DFT results

AgHfSi2O7 [C2]
functional: r²SCAN
m_e*: 8.60 m₀